DFT results

I-covered Al(111) (0.9 I atoms per nm² on the terrace), etch step *AlI + *I → AlI2(g) (the Al is an adatom, and takes I from the terrace), 1.10 nm² supercell
functional: r2SCAN+rVV10
remark: the saddle may be that of another motion
r(Al-I) at the TS, bond formed: 4.18 Å
interatomic Al-I distance in the activated complex (bond cleaved by the reaction): 3.28 Å
minimum possible magnitude of the TS imaginary frequency: 18 cm⁻¹